Relaxed structures from a DFT study of TiF4 adsorbed on Al-terminated Al3Ti(110) precovered with 17.9 Ti per nm²

They can include metastable forms and reference structures, such as a clean host or a free molecule. Learned potentials proposed many of the starting structures, and made any amorphous part.

A slab (Al66F4Ti44), relaxed in rev-vdW-DF2 with the first 48 atoms held:
114
Lattice="10.842 0 0 -2.7105 12.9145 0 0 0 27.5" pbc="T T F"
Al 1.355 2.152 6
Al 4.066 2.152 6
Al 6.776 2.152 6
Al 9.487 2.152 6
Al -1.355 6.457 6
Al 1.355 6.457 6
Al 4.066 6.457 6
Al 6.776 6.457 6
Al -1.355 10.762 6
Al 1.355 10.762 6
Al 4.066 10.762 6
Al 6.776 10.762 6
Al 0 0 7.355
Ti 2.711 0 7.355
Al 5.421 0 7.355
Ti 8.132 0 7.355
Ti 0 4.305 7.355
Al 2.71 4.305 7.355
Ti 5.421 4.305 7.355
Al 8.132 4.305 7.355
Al 0 8.61 7.355
Ti 2.711 8.61 7.355
Al 5.421 8.61 7.355
Ti 8.131 8.61 7.355
Al 1.355 2.152 8.71
Al 4.066 2.152 8.71
Al 6.776 2.152 8.71
Al 9.487 2.152 8.71
Al -1.355 6.457 8.71
Al 1.355 6.457 8.71
Al 4.066 6.457 8.71
Al 6.776 6.457 8.71
Al -1.355 10.762 8.71
Al 1.355 10.762 8.71
Al 4.066 10.762 8.71
Al 6.776 10.762 8.71
Ti 0 0 10.066
Al 2.711 0 10.066
Ti 5.421 0 10.066
Al 8.132 0 10.066
Al 0 4.305 10.066
Ti 2.71 4.305 10.066
Al 5.421 4.305 10.066
Ti 8.132 4.305 10.066
Ti 0 8.61 10.066
Al 2.711 8.61 10.066
Ti 5.421 8.61 10.066
Al 8.131 8.61 10.066
Al 4.06 2.152 11.437
Al 6.778 2.151 11.398
Al 9.492 2.151 11.42
Al -1.355 6.457 11.438
Al 1.352 6.45 11.428
Al 4.064 6.452 11.417
Al 6.78 6.454 11.428
Al -1.356 10.765 11.429
Al 1.352 10.76 11.418
Al 4.065 10.761 11.43
Al 6.779 10.773 11.447
Al 1.354 2.157 11.458
Ti 5.424 4.307 12.727
Al 8.135 4.3 12.732
Ti 2.714 8.601 12.719
Al 2.706 12.911 12.723
Ti 5.41 12.913 12.741
Al 0 0.002 12.774
Ti -0.008 4.32 12.79
Al 2.708 4.293 12.789
Al -0.004 8.602 12.754
Al 5.424 8.618 12.758
Ti 8.119 8.608 12.754
Ti -0.002 12.911 12.795
Al 6.752 2.168 14.113
Al 4.023 2.15 14.215
Al 9.537 2.149 14.16
Al 4.086 6.443 14.161
Al 6.787 6.39 14.234
Al 9.487 6.449 14.247
Al 1.348 6.461 14.191
Al 1.372 10.738 14.162
Al -1.35 10.772 14.18
Al 4.063 10.757 14.22
Al 1.371 2.188 14.282
Al 6.763 10.848 14.32
Ti 5.396 0.013 15.388
Ti 8.196 4.148 15.413
Ti 0.092 0.012 15.518
Ti 8.123 0.141 15.537
Ti 5.435 4.271 15.516
Ti 2.792 8.529 15.495
Ti 5.525 8.603 15.456
Ti 8.121 8.623 15.513
Ti 0.035 8.658 15.488
Ti 2.715 4.397 15.563
Ti -0.013 4.377 15.74
Ti 0.052 12.712 15.725
Ti 9.593 1.893 16.948
Ti 1.38 6.596 16.929
Ti 4.391 6.678 16.927
Ti 1.622 10.755 16.904
Ti 4.15 1.999 16.957
Ti 1.424 2.48 17.029
Ti 6.817 2.511 16.965
Ti -1.383 6.881 17.028
Ti 4.314 10.358 17.029
Ti -1.483 10.523 16.974
Ti 7.017 5.96 17.057
Ti 6.753 11.38 17.209
Ti 6.444 0.011 17.719
Ti 6.89 8.598 17.969
F 5.692 6.907 18.502
F 8.177 7.057 18.624
F 5.567 10.042 18.646
F 8.053 10.315 18.555

A slab (Al66F4Ti44), relaxed in rev-vdW-DF2 with the first 48 atoms held:
114
Lattice="10.842 0 0 -2.7105 12.9145 0 0 0 27.5" pbc="T T F"
Al 1.355 2.152 6
Al 4.066 2.152 6
Al 6.776 2.152 6
Al 9.487 2.152 6
Al -1.355 6.457 6
Al 1.355 6.457 6
Al 4.066 6.457 6
Al 6.776 6.457 6
Al -1.355 10.762 6
Al 1.355 10.762 6
Al 4.066 10.762 6
Al 6.776 10.762 6
Al 0 0 7.355
Ti 2.711 0 7.355
Al 5.421 0 7.355
Ti 8.132 0 7.355
Ti 0 4.305 7.355
Al 2.71 4.305 7.355
Ti 5.421 4.305 7.355
Al 8.132 4.305 7.355
Al 0 8.61 7.355
Ti 2.711 8.61 7.355
Al 5.421 8.61 7.355
Ti 8.131 8.61 7.355
Al 1.355 2.152 8.71
Al 4.066 2.152 8.71
Al 6.776 2.152 8.71
Al 9.487 2.152 8.71
Al -1.355 6.457 8.71
Al 1.355 6.457 8.71
Al 4.066 6.457 8.71
Al 6.776 6.457 8.71
Al -1.355 10.762 8.71
Al 1.355 10.762 8.71
Al 4.066 10.762 8.71
Al 6.776 10.762 8.71
Ti 0 0 10.066
Al 2.711 0 10.066
Ti 5.421 0 10.066
Al 8.132 0 10.066
Al 0 4.305 10.066
Ti 2.71 4.305 10.066
Al 5.421 4.305 10.066
Ti 8.132 4.305 10.066
Ti 0 8.61 10.066
Al 2.711 8.61 10.066
Ti 5.421 8.61 10.066
Al 8.131 8.61 10.066
Al 4.06 2.152 11.437
Al 6.778 2.152 11.398
Al 9.492 2.151 11.419
Al -1.355 6.457 11.437
Al 1.352 6.451 11.428
Al 4.064 6.452 11.417
Al 6.78 6.454 11.429
Al -1.355 10.765 11.429
Al 1.352 10.76 11.418
Al 4.065 10.76 11.431
Al 6.779 10.773 11.447
Al 1.354 2.158 11.457
Ti 8.121 -0.001 12.741
Ti 5.425 4.307 12.728
Al 8.135 4.301 12.732
Ti 2.714 8.601 12.719
Al 2.707 12.911 12.724
Al 0.001 0.003 12.774
Ti -0.007 4.319 12.789
Al 2.709 4.293 12.789
Al -0.004 8.602 12.754
Al 5.425 8.617 12.759
Ti 8.12 8.608 12.754
Ti -0.001 12.912 12.794
Al 6.752 2.168 14.113
Al 4.022 2.147 14.217
Al 9.536 2.149 14.159
Al 4.086 6.443 14.162
Al 6.787 6.389 14.237
Al 9.487 6.448 14.245
Al 1.348 6.46 14.19
Al 1.371 10.739 14.162
Al -1.35 10.773 14.181
Al 4.063 10.756 14.221
Al 1.371 2.187 14.278
Al 6.765 10.848 14.317
Ti 5.397 0.01 15.39
Ti 8.195 4.15 15.412
Ti 0.09 0.016 15.516
Ti 8.125 0.14 15.536
Ti 5.433 4.27 15.518
Ti 2.789 8.529 15.495
Ti 5.524 8.605 15.458
Ti 8.121 8.624 15.512
Ti 0.033 8.656 15.489
Ti 2.713 4.398 15.561
Ti -0.013 4.367 15.735
Ti 0.05 12.717 15.725
Ti 9.591 1.893 16.946
Ti 1.377 6.588 16.929
Ti 4.389 6.679 16.928
Ti 1.619 10.755 16.902
Ti 4.154 1.988 16.96
Ti 1.429 2.476 17.026
Ti 6.817 2.51 16.965
Ti -1.388 6.875 17.027
Ti 4.311 10.352 17.032
Ti -1.482 10.52 16.976
Ti 7.008 5.952 17.062
Ti 6.758 11.373 17.205
Ti 6.451 0.006 17.719
Ti 6.891 8.596 17.965
F 5.689 6.907 18.504
F 8.178 7.054 18.624
F 5.567 10.039 18.644
F 8.052 10.312 18.556

A slab (Al66F4Ti44), relaxed in rev-vdW-DF2 with the first 48 atoms held:
114
Lattice="10.842 0 0 -2.7105 12.9145 0 0 0 27.5" pbc="T T F"
Al 1.355 2.152 6
Al 4.066 2.152 6
Al 6.776 2.152 6
Al 9.487 2.152 6
Al -1.355 6.457 6
Al 1.355 6.457 6
Al 4.066 6.457 6
Al 6.776 6.457 6
Al -1.355 10.762 6
Al 1.355 10.762 6
Al 4.066 10.762 6
Al 6.776 10.762 6
Al 0 0 7.355
Ti 2.711 0 7.355
Al 5.421 0 7.355
Ti 8.132 0 7.355
Ti 0 4.305 7.355
Al 2.71 4.305 7.355
Ti 5.421 4.305 7.355
Al 8.132 4.305 7.355
Al 0 8.61 7.355
Ti 2.711 8.61 7.355
Al 5.421 8.61 7.355
Ti 8.131 8.61 7.355
Al 1.355 2.152 8.71
Al 4.066 2.152 8.71
Al 6.776 2.152 8.71
Al 9.487 2.152 8.71
Al -1.355 6.457 8.71
Al 1.355 6.457 8.71
Al 4.066 6.457 8.71
Al 6.776 6.457 8.71
Al -1.355 10.762 8.71
Al 1.355 10.762 8.71
Al 4.066 10.762 8.71
Al 6.776 10.762 8.71
Ti 0 0 10.066
Al 2.711 0 10.066
Ti 5.421 0 10.066
Al 8.132 0 10.066
Al 0 4.305 10.066
Ti 2.71 4.305 10.066
Al 5.421 4.305 10.066
Ti 8.132 4.305 10.066
Ti 0 8.61 10.066
Al 2.711 8.61 10.066
Ti 5.421 8.61 10.066
Al 8.131 8.61 10.066
Al 1.362 2.143 11.437
Al 4.066 2.125 11.433
Al 6.778 2.143 11.402
Al 9.493 2.152 11.409
Al -1.352 6.462 11.412
Al 1.36 6.455 11.401
Al 4.064 6.462 11.404
Al 6.774 6.467 11.429
Al -1.355 10.763 11.356
Al 6.766 10.763 11.425
Al 4.055 10.75 11.5
Al 1.351 10.765 11.497
Ti 8.129 0.01 12.728
Al 10.832 0.011 12.745
Ti 0.002 4.291 12.731
Al 2.717 4.279 12.721
Ti 5.432 4.296 12.686
Al 8.143 4.332 12.746
Al 0.008 8.579 12.735
Ti 8.119 8.606 12.743
Ti 2.699 8.588 12.795
Al 5.402 8.61 12.83
Al 2.716 12.863 12.842
Ti 2.692 0.049 12.904
Al -1.352 10.733 13.953
Al 6.794 2.187 14.117
Al 1.364 6.429 14.121
Al 4.149 6.394 14.115
Al 6.685 10.767 14.136
Al 4.057 2.228 14.192
Al 9.536 2.156 14.178
Al -1.328 6.519 14.175
Al 6.891 6.45 14.228
Al 1.339 2.208 14.263
Al 1.354 10.826 14.339
Al 4.046 10.728 15.072
Ti 5.522 4.298 15.412
Ti 2.723 4.393 15.429
Ti -2.531 12.741 15.446
Ti 8.213 0.192 15.453
Ti 8.264 4.311 15.467
Ti -0.038 4.37 15.511
Ti 0.083 8.573 15.464
Ti 8.24 8.971 15.548
Ti 5.356 0.243 15.599
Ti 2.798 8.213 15.632
Ti 5.589 8.371 15.619
Ti 2.703 0.614 16.066
Ti -0.787 10.88 16.535
Ti 7.094 2.409 16.907
Ti 4.161 6.197 16.911
Ti 6.548 10.911 16.879
Ti 4.151 2.611 17.003
Ti 6.908 5.943 17.04
Ti 1.157 6.236 16.973
Ti 9.324 6.821 16.964
Ti 1.904 10.721 17.013
Ti 9.759 1.703 17.074
Ti 1.336 2.842 17.12
Ti 4.201 9.449 17.525
Ti 4.162 12.107 17.471
Ti 9.524 4.345 18.016
F 8.373 2.614 18.507
F -0.18 6.094 18.531
F 8.167 5.83 18.647
F 0.008 2.826 18.672

A slab (Al66F4Ti44, net moment 0.3 μB), relaxed in rev-vdW-DF2 with the first 48 atoms held:
114
Lattice="10.842 0 0 -2.7105 12.9145 0 0 0 27.5" pbc="T T F"
Al 1.355 2.152 6
Al 4.066 2.152 6
Al 6.776 2.152 6
Al 9.487 2.152 6
Al -1.355 6.457 6
Al 1.355 6.457 6
Al 4.066 6.457 6
Al 6.776 6.457 6
Al -1.355 10.762 6
Al 1.355 10.762 6
Al 4.066 10.762 6
Al 6.776 10.762 6
Al 0 0 7.355
Ti 2.711 0 7.355
Al 5.421 0 7.355
Ti 8.132 0 7.355
Ti 0 4.305 7.355
Al 2.71 4.305 7.355
Ti 5.421 4.305 7.355
Al 8.132 4.305 7.355
Al 0 8.61 7.355
Ti 2.711 8.61 7.355
Al 5.421 8.61 7.355
Ti 8.131 8.61 7.355
Al 1.355 2.152 8.71
Al 4.066 2.152 8.71
Al 6.776 2.152 8.71
Al 9.487 2.152 8.71
Al -1.355 6.457 8.71
Al 1.355 6.457 8.71
Al 4.066 6.457 8.71
Al 6.776 6.457 8.71
Al -1.355 10.762 8.71
Al 1.355 10.762 8.71
Al 4.066 10.762 8.71
Al 6.776 10.762 8.71
Ti 0 0 10.066
Al 2.711 0 10.066
Ti 5.421 0 10.066
Al 8.132 0 10.066
Al 0 4.305 10.066
Ti 2.71 4.305 10.066
Al 5.421 4.305 10.066
Ti 8.132 4.305 10.066
Ti 0 8.61 10.066
Al 2.711 8.61 10.066
Ti 5.421 8.61 10.066
Al 8.131 8.61 10.066
Al 9.49 2.145 11.322
Al 6.774 2.157 11.386
Al 1.351 6.437 11.43
Al 4.064 6.45 11.403
Al 6.781 6.47 11.406
Al -1.339 10.76 11.412
Al 1.367 10.764 11.435
Al 6.772 10.768 11.43
Al 1.344 2.16 11.459
Al 4.04 2.151 11.47
Al -1.351 6.451 11.451
Al 4.054 10.774 11.489
Ti 5.408 4.303 12.689
Al 8.123 4.3 12.711
Al 0.023 8.577 12.749
Ti 2.723 8.572 12.714
Ti 8.142 8.604 12.738
Al -2.682 12.858 12.732
Ti 5.424 12.908 12.737
Al 5.427 0.049 12.815
Al 2.7 4.313 12.794
Al 5.422 8.67 12.811
Ti 2.716 -0.001 12.878
Ti -0.037 4.371 12.888
Al 9.543 2.073 13.879
Al 6.792 2.19 14.072
Al 4.192 6.38 14.136
Al 6.89 6.425 14.116
Al 1.627 10.713 14.127
Al 1.296 2.31 14.203
Al 1.423 6.483 14.205
Al -1.238 10.721 14.15
Al 6.822 10.808 14.175
Al 3.982 2.232 14.335
Al -1.31 6.515 14.373
Al 4.237 10.903 15.147
Ti 8.539 4.053 15.352
Ti 5.689 4.313 15.412
Ti -2.371 12.872 15.446
Ti 8.309 0.39 15.524
Ti 3.008 8.389 15.461
Ti 0.199 8.717 15.463
Ti 8.226 8.682 15.502
Ti 5.449 0.296 15.571
Ti 2.803 4.422 15.602
Ti 5.704 8.528 15.561
Ti 0.256 12.321 15.811
Ti 0.109 4.91 16.131
Ti 10.244 2.25 16.452
Ti 2.099 1.846 16.662
Ti 7.381 5.962 16.809
Ti 7.017 2.393 16.854
Ti 4.644 6.424 16.928
Ti 1.795 10.462 16.903
Ti 6.555 11.041 16.907
Ti 1.606 6.887 17.01
Ti -1.433 10.465 17.022
Ti 4.431 2.658 17.103
Ti -1.193 7.255 17.283
Ti 4.049 12.289 17.52
Ti 4.349 9.511 17.593
Ti 7.043 8.458 18.082
F 6.247 6.488 18.4
F 7.818 10.416 18.441
F 8.837 7.876 18.964
F 5.33 8.84 19.162

A slab (Al66F4Ti44), relaxed in rev-vdW-DF2 with the first 48 atoms held:
114
Lattice="10.842 0 0 -2.7105 12.9145 0 0 0 27.5" pbc="T T F"
Al 1.355 2.152 6
Al 4.066 2.152 6
Al 6.776 2.152 6
Al 9.487 2.152 6
Al -1.355 6.457 6
Al 1.355 6.457 6
Al 4.066 6.457 6
Al 6.776 6.457 6
Al -1.355 10.762 6
Al 1.355 10.762 6
Al 4.066 10.762 6
Al 6.776 10.762 6
Al 0 0 7.355
Ti 2.711 0 7.355
Al 5.421 0 7.355
Ti 8.132 0 7.355
Ti 0 4.305 7.355
Al 2.71 4.305 7.355
Ti 5.421 4.305 7.355
Al 8.132 4.305 7.355
Al 0 8.61 7.355
Ti 2.711 8.61 7.355
Al 5.421 8.61 7.355
Ti 8.131 8.61 7.355
Al 1.355 2.152 8.71
Al 4.066 2.152 8.71
Al 6.776 2.152 8.71
Al 9.487 2.152 8.71
Al -1.355 6.457 8.71
Al 1.355 6.457 8.71
Al 4.066 6.457 8.71
Al 6.776 6.457 8.71
Al -1.355 10.762 8.71
Al 1.355 10.762 8.71
Al 4.066 10.762 8.71
Al 6.776 10.762 8.71
Ti 0 0 10.066
Al 2.711 0 10.066
Ti 5.421 0 10.066
Al 8.132 0 10.066
Al 0 4.305 10.066
Ti 2.71 4.305 10.066
Al 5.421 4.305 10.066
Ti 8.132 4.305 10.066
Ti 0 8.61 10.066
Al 2.711 8.61 10.066
Ti 5.421 8.61 10.066
Al 8.131 8.61 10.066
Al 1.352 2.156 11.413
Al 4.064 2.15 11.44
Al 6.776 2.154 11.415
Al 9.485 2.154 11.399
Al 1.351 6.465 11.442
Al 4.066 6.461 11.415
Al 6.78 6.466 11.409
Al 4.067 10.75 11.43
Al -1.361 10.758 11.424
Al 1.353 10.756 11.427
Al -1.353 6.47 11.465
Al 6.774 10.754 11.451
Ti 2.706 0.003 12.719
Ti 5.421 4.302 12.725
Al 8.134 4.324 12.716
Ti 5.405 12.909 12.727
Al 8.119 12.908 12.743
Ti -0.001 4.309 12.763
Al 2.711 4.306 12.786
Al -0.002 8.614 12.798
Ti 2.71 8.611 12.754
Al 5.423 8.602 12.766
Ti 8.132 8.616 12.816
Al 2.707 12.908 12.78
Al 1.383 2.143 14.14
Al 9.473 2.156 14.109
Al 6.806 6.448 14.125
Al 4.061 2.145 14.25
Al 6.74 2.184 14.169
Al 1.351 6.475 14.216
Al 4.037 6.48 14.156
Al 1.368 10.742 14.199
Al 4.062 10.685 14.204
Al -1.385 10.787 14.162
Al 6.768 10.748 14.3
Al -1.323 6.461 14.353
Ti 8.106 4.244 15.407
Ti -0.005 0.133 15.479
Ti 8.103 0.057 15.476
Ti 5.351 4.423 15.493
Ti 5.49 8.457 15.493
Ti 0.051 12.845 15.508
Ti 2.781 12.904 15.537
Ti -0.009 4.11 15.606
Ti 2.668 4.3 15.551
Ti -0.068 8.764 15.554
Ti 2.669 8.593 15.73
Ti 8.134 8.638 15.77
Ti 1.491 2.023 16.903
Ti 9.257 2.062 16.919
Ti 6.879 6.269 16.859
Ti -1.464 11.022 16.896
Ti 4.154 1.796 17.015
Ti 6.67 2.683 17.023
Ti 3.958 6.434 16.956
Ti 1.05 6.525 16.958
Ti 4.303 10.442 17.036
Ti 1.493 10.893 17.022
Ti 6.806 11.31 17.035
Ti 9.353 5.875 17.068
Ti 7.002 0.184 17.791
Ti 2.56 8.542 18.439
F 3.787 7.007 18.823
F 1.151 7.196 18.809
F 4.074 9.739 18.868
F 1.444 10.142 18.857

A slab (Al66Ti43), relaxed in rev-vdW-DF2 with the first 48 atoms held:
109
Lattice="10.842 0 0 -2.7105 12.9145 0 0 0 27.5" pbc="T T F"
Al 1.355 2.152 6
Al 4.066 2.152 6
Al 6.776 2.152 6
Al 9.487 2.152 6
Al -1.355 6.457 6
Al 1.355 6.457 6
Al 4.066 6.457 6
Al 6.776 6.457 6
Al -1.355 10.762 6
Al 1.355 10.762 6
Al 4.066 10.762 6
Al 6.776 10.762 6
Al 0 0 7.355
Ti 2.711 0 7.355
Al 5.421 0 7.355
Ti 8.132 0 7.355
Ti 0 4.305 7.355
Al 2.71 4.305 7.355
Ti 5.421 4.305 7.355
Al 8.132 4.305 7.355
Al 0 8.61 7.355
Ti 2.711 8.61 7.355
Al 5.421 8.61 7.355
Ti 8.131 8.61 7.355
Al 1.355 2.152 8.71
Al 4.066 2.152 8.71
Al 6.776 2.152 8.71
Al 9.487 2.152 8.71
Al -1.355 6.457 8.71
Al 1.355 6.457 8.71
Al 4.066 6.457 8.71
Al 6.776 6.457 8.71
Al -1.355 10.762 8.71
Al 1.355 10.762 8.71
Al 4.066 10.762 8.71
Al 6.776 10.762 8.71
Ti 0 0 10.066
Al 2.711 0 10.066
Ti 5.421 0 10.066
Al 8.132 0 10.066
Al 0 4.305 10.066
Ti 2.71 4.305 10.066
Al 5.421 4.305 10.066
Ti 8.132 4.305 10.066
Ti 0 8.61 10.066
Al 2.711 8.61 10.066
Ti 5.421 8.61 10.066
Al 8.131 8.61 10.066
Al 1.353 2.154 11.43
Al 4.065 2.155 11.437
Al 6.781 2.163 11.427
Al 9.488 2.157 11.428
Al -1.354 6.46 11.441
Al 1.351 6.452 11.445
Al 4.063 6.451 11.411
Al 6.78 6.456 11.412
Al -1.355 10.763 11.426
Al 1.356 10.762 11.416
Al 4.071 10.754 11.425
Al 6.777 10.76 11.443
Ti 2.716 -0.001 12.736
Al 5.427 0.012 12.737
Ti 5.418 4.308 12.736
Ti 2.711 8.603 12.723
Ti 5.41 12.91 12.747
Al 10.838 0.001 12.758
Ti 0 4.307 12.815
Al 2.706 4.295 12.781
Al 8.136 4.309 12.753
Al 0.001 8.601 12.768
Al 5.421 8.593 12.763
Ti 8.128 8.62 12.765
Al 4.045 6.439 14.14
Al 6.807 6.441 14.139
Al 1.38 2.134 14.184
Al 4.064 2.158 14.226
Al 6.766 2.218 14.213
Al 9.492 2.159 14.185
Al -1.337 6.48 14.23
Al 4.081 10.71 14.201
Al -1.364 10.784 14.172
Al 1.377 10.764 14.152
Al 1.328 6.445 14.261
Al 6.781 10.752 14.262
Ti 2.789 12.901 15.425
Ti 8.113 0.02 15.513
Ti 0.007 0.054 15.512
Ti 2.656 4.295 15.527
Ti 8.23 4.303 15.48
Ti 5.473 8.461 15.509
Ti 2.742 8.578 15.513
Ti -0.003 8.717 15.519
Ti 5.415 4.423 15.555
Ti 8.133 8.581 15.63
Ti 0.076 12.833 15.575
Ti 0.036 4.091 15.768
Ti 1.482 2.022 16.935
Ti 6.891 6.358 16.881
Ti 3.98 6.463 16.887
Ti -1.435 10.835 16.923
Ti 1.666 10.909 16.926
Ti 4.316 1.856 16.959
Ti 9.343 1.898 16.983
Ti 6.809 2.637 17.037
Ti -1.218 6.733 16.985
Ti 1.309 6.838 17.019
Ti 4.215 10.264 17.03
Ti 6.718 11.154 17.032
Ti 3.981 12.889 17.769
